Calculated properties

[DD-PBE0 on HSE06 geometries] α-quartz SiO2 in P3221, (Ge_Si + As_Si) complex, charge 0, spin 1/2, about C1 symmetry, nucleus: O with 1 Ge at 1.75 Å and 1 As at 1.86 Å, 1.86 Å from the atom with the most spin (remark: this charge is never the stable one): isotropic ¹⁷O hyperfine constant A_iso = -96.9 MHz, ¹⁷O anisotropic hfi parameter (A∥ − a)/2 = -52.5 MHz, ¹⁷O NQCC = 7.12 MHz, spin-up minus spin-down electron count in the atom's Voronoi cell = 0.297 electrons
[DFT (PBEsol)] TaC in Fm-3m, random substitution of tantalum by silicon, Ta-site fraction 6%, overall site fraction 2.9/100: RMS atomic displacement from lattice sites = 0.05 Å, largest principal strain against the perfect crystal at equal volume (in any cell, uncertain by up to 2 points) = 0.1 %
[r2SCAN on HSE06 geometries] antiferrodistortive SrTiO3, (V_Ti + V_O) complex, spin-1/2 center with net charge -1 and roughly C1 symmetry, at the O position surrounded by 4 Sr and 2 Ti at 2.49 Å on average (remark: this charge is never the stable one; some of the distortion may be the host's own): sum of O atomic spin populations = 1.05 electrons, sum of Sr atomic spin populations = -0.01 electrons, sum of Ti atomic spin populations = -0.04 electrons
[PBEsol ΔSCF on r2SCAN+rVV10 geometries] Mo(110), with half a layer of O in threefold hollows (2×1), C atom (in C2H6N; bonded to 3 H and N; one of 2 alike) of reacted ZrCp(NMe2)3 (split into C9H17N2Zr (on Mo and O) and C2H6N (on Mo)), coverage 0.89 per nm² (remark: not checked against measurements; other products may be lower): ΔBE(C 1s) vs. C bonded to 3 H and N in CpZr(NMe2)3(g), after adding the work function Φ of the adsorbate-free surface = -0.48 eV
[r2SCAN + T-matrix and Boltzmann transport] B1 MgO, Nb_Mg defect, neutral defect with 3 unpaired electrons (remark: this method missed its lab check; leaves out scattering by the defect's spin or reorientation): phonon thermal conductivity at 300 K and a defect density of 1 × 10¹⁷ cm⁻³ = 53.7 W/(m·K), κph (T = 300 K, n_def = 1 × 10¹⁸ cm⁻³) = 53.5 W/(m·K), phonon contribution to the thermal conductivity at 300 K with 1 × 10¹⁹ defects per cm³ = 51.2 W/(m·K), 300 K lattice thermal conductivity at a defect density of 1E20 cm-3 = 39.9 W/(m·K), lattice thermal conductivity at 300 K for a defect concentration of 1 × 10²¹ cm⁻³ = 19.4 W/(m·K)
[r2SCAN+rVV10] H-terminated Si(111), reaction SnCl4(g) + H* → SnCl3* + HCl(g) (exchange with a surface group; the two bonds swap partners) at a surface Si atom, simulation cell of area 1.15 nm² (remark: not checked against measurements; other bonds change too): activation energy Ea measured from the adsorbed state = 1.75 eV, barrier height measured from the separated reactants = 1.42 eV, E(TS) − E(adsorbed products) = 1.89 eV, overall Ea (max. rise from any state to a later state, incl. desorption) = 1.75 eV
[HSE06 ΔSCF on r2SCAN+rVV10 geometries] clean amorphous InGaZnO4 surface, surface Ga atom (bonded to 4 O, and to Cl of the adsorbate; 2.1 Å below the adsorbate-free surface's top heavy atom) beside intact adsorbed HfCl4, adsorption density 0.86 nm⁻² (remark: its lab check passed, but had no case like this; one small patch, and a learned potential made the glass; its calibration, in a metal, may not carry over): Ga 2p3/2 BE (vs. E_vac of the adsorbate-free surface, one-point calibration to experiment) = 1123.76 eV
[r2SCAN+rVV10] Be-doped rock-salt MgO (4 Be replacing Mg in 16 formula units), single quasi-random structure, (001) layer under +2% equibiaxial strain, sp. gr. P1 (remark: not checked against measurements): O character of the VBM = 0.97, fractional contribution of oxygen to the conduction band edge = 0.51, fractional contribution of magnesium to the conduction band edge = 0.34, fractional contribution of beryllium to the conduction band edge = 0.15